Calculated properties

* 4H-carborundum, complex of S substituting for C and As substituting for Si, 4H host, complex of charge +1 spanning the Si site (4 C atoms 1.89–1.90 Å away) and the C site (4 Si atoms 1.88–1.90 Å away): DFT-r2SCAN (remark: such values missed their lab check) initial-state C 1s core-level shift (CLS) in binding energy vs. pristine bulk, mean over 3 atoms 2.3 Å from the defect centre 0.87 eV, initial-state Si 2p core-level shift (CLS) in binding energy vs. pristine bulk, mean over 3 atoms 2.9 Å from the defect centre 0.92 eV, initial-state C 1s core-level shift (CLS) in binding energy vs. pristine bulk, mean over 4 atoms 3.4 Å from the defect centre 0.57 eV, initial-state Si 2p core-level shift (CLS) in binding energy vs. pristine bulk, mean over 3 atoms 3.6 Å from the defect centre 0.32 eV, initial-state C 1s core-level shift (CLS) in binding energy vs. pristine bulk, mean over 3 atoms 4.1 Å from the defect centre 0.20 eV